DFT results

According to SCAN, ZrAuAl2 (P4/mmm) has a calculated energy band gap of 0.00 eV.